DFT (PBEsol) run on wolframite-type FeWO4(001) surface, 7.4 Å thick finished: surface energy per unit area = 1.09 J/m²
DFT (r2SCAN) run on ZrPdAg(11-20) surface (P63/mmc), 9.4 Å thick finished: surface energy per unit area = 1.47 J/m²
hybrid DFT (HSE06) run on Y2HfN3(11-20) surface (P-3m1), 10.0 Å thick (remark: doubtful: it includes the strain energy of another functional's geometry) finished: surface energy per unit area = 2.52 J/m²
SevenNet-l3i5 (machine-learned potential) run on Cu8Sn(110) surface (I4/mmm), 11.0 Å thick finished: surface energy per unit area = 1.65 J/m²
hybrid DFT (HSE06) run on MgZr3N4 (I4/mmm), (100) surface, 9.0 Å film (remark: doubtful: it includes the strain energy of another functional's geometry) finished: surface energy per unit area = 1.38 J/m²
DFT (r2SCAN) run on TaRh2 (Cmcm), (010) surface, 11.9 Å film finished: surface energy per unit area = 2.78 J/m²
SevenNet-0 (machine-learned potential) run on ordered Mg0.2Cd0.8O(110) surface (I4/mmm), 6.9 Å thick finished: surface energy per unit area = 0.49 J/m²
AM05 run on Ag4CuIn (P3m1), (11-20) surface, 5.9 Å film (remark: doubtful: it includes the strain energy of another functional's geometry) finished: surface energy per unit area = 1.04 J/m²